Calculated properties

According to DFT-HSE06, the (110) surface of GeSi3 in I-42d (3.9 Å film, hydrogen-capped) has a computed band-gap energy of 2.84 eV.

At the SevenNet-l3i5 (machine-learned potential) level, a two-dimensional crystal of S4 Se4 Ti1 Zr3 (remark: doubtful: the cell and its end members may not have kept one structure) shows an alloy formation energy referenced to the corresponding TiSSe and ZrSSe sheets of 16.12 meV/atom.

According to r2SCAN+D3(BJ)-ATM, Au1 Mg2 Rh1 in P4/mmm has an E_form of -0.60 eV/atom.

At the AM05 level, a (11-20)-oriented surface of Co2 La6 Ni1 in P-31m (film thickness 10.3 Å) (remark: doubtful: it includes the strain energy of another functional's geometry) shows a γ_surf of 1.08 J/m^2.

According to DFT-r2SCAN, C3 Mo1 Ta1 Ti1 in C2/m has an atomic volume of 10.5 Å^3/atom.

At the EAM (force field) level, a (10-11)-oriented surface of Mo1 Pd4 in R-3m (film thickness 4.7 Å) shows a γ_surf of 1.75 J/m^2.

At the DFT-r2SCAN level, the (110) surface of Ti5Ru3 in P4/mmm (10.8 Å film) shows a γ_surf of 2.38 J/m^2.

According to DFT-PBEsol, Al2 Ce1 Zn2 in I4/mmm has a net magnetization of 0.13 Bohr magnetons per atom.

According to DFT-PBEsol, a (001)-oriented surface of Gd1 Li1 O2 in Pnma (film thickness 7.9 Å) has a largest atomic spin magnetic moment of 6.779 μ_B.

According to DFT-r2SCAN, Se substituting for N (next to 1 Al and 3 Ga) in Ga3AlN2P2 in P3m1 (1 in 8) has a ΔE_sub of 0.56 eV.

According to MS2, Ag1 Al4 Ti3 in P2/m has a DOS near E_F (about ±0.4 eV) of 0.681 states/eV per atom.

At the HISS level, a (010)-oriented surface of Mn2 Se4 Ti1 in Cm (film thickness 5.2 Å) shows an electron affinity χ of 5.32 eV.

According to DFT-r2SCAN, a (100)-oriented surface of As2 Ca1 Y2 in P4/mbm (film thickness 11.6 Å) has an E_vac − E_F of 3.56 eV.

According to DFT-PBEsol, a (11-20)-oriented surface of Fe1 Mn1 Ni2 in R3m (film thickness 7.3 Å) (remark: doubtful) has a γ_surf of 2.85 J/m^2.

At the PET-OMAD-S (machine-learned potential) level, Ag1 Br1 S1 Sr1 in P4/nmm shows an atomic volume of 24.2 Å^3/atom.

At the BEEF-vdW level, In substituting for Zn in As2 Au1 La1 Zn1 in P3m1 (1 out of 9) (remark: doubtful) shows a DOS near E_F (about ±0.4 eV) of 0.210 states/eV per atom.